Simulation summary

Fe2Pt3Pd2 (C2/m), spins up-up-down
functional: SCAN+rVV10
magnetization M: 0.3 μ_B/atom

SrPbIn₂Al₂Te₈ (P422)
functional: PBEsol
remark: doubtful
conduction-band effective mass: 0.24 m_e